First-principles data

Na2CdGeS4 [Pc, #7]; HSE06; calculated bandgap energy 3.50 eV
Mn2VI6 [Pnnm, #58]; HSE06; calculated bandgap energy 3.12 eV
Ba3Sr2Pb2Te4 [R-3m]; HSE06 with spin-orbit coupling; calculated bandgap energy 0.26 eV
FeOsO4 [P2/c, #13]; HSE06; calculated bandgap energy 2.19 eV
PH4Br [P4/nmm, #129]; HSE06; calculated bandgap energy 5.31 eV
Cu3FeSc4O9 [P-6m2, #187]; r2SCAN+U; calculated bandgap energy 1.48 eV
AgTeO3 [R3, #146]; r2SCANh; calculated bandgap energy 2.42 eV
TbV4Fe8 [I4/mmm, #139]; r²SCAN (remark: 4f levels left out); calculated bandgap energy 0.00 eV
Mg19SiN10S2 [P63/mmc, #194]; HSE06; calculated bandgap energy 1.42 eV
Li4IrO4 [C2/m]; HSE06; calculated bandgap energy 2.26 eV
K3Na(SeS)(CO3) [P1, #1]; HSE06; calculated bandgap energy 2.84 eV
CuCdNb4Br4F24 [P-1, #2]; HSE06; calculated bandgap energy 2.80 eV
V2Se9 [C2/c, #15]; r2SCAN+rVV10; calculated bandgap energy 0.89 eV
MgBe8P6 [P2/m, #10]; HSE06; calculated bandgap energy 1.46 eV
Mn2NbSn [Fm-3m, #225]; r²SCAN; calculated bandgap energy 0.00 eV
Li2SiO3 [C2/m]; GW (G₀W₀@r2SCAN); calculated bandgap energy 10.59 eV
AgSbO3 [C2/m]; HSE06; calculated bandgap energy 1.74 eV; vs measured: AgSbO3 (phase not stated): band gap = 2.4 eV
BaTi2Se5 [P-1, #2]; r²SCAN; calculated bandgap energy 0.77 eV
Tl4HgPdSe4 [I-4, #82]; HSE06; calculated bandgap energy 0.36 eV
V4PoTe3 [Pmm2, #25]; HSE06; calculated bandgap energy 1.15 eV
BaLaCu2O4 [Pmma, #51]; HSE06; calculated bandgap energy 1.56 eV
Ir2AsO5 [C2/m, #12]; r2SCAN+rVV10; calculated bandgap energy 0.00 eV
Bi2Zn2Mn3In4Te7Se [Pmm2, #25]; r2SCAN+rVV10; calculated bandgap energy 0.79 eV
GaSnO3(NO) [Pc, #7]; r2SCAN+rVV10; calculated bandgap energy 0.77 eV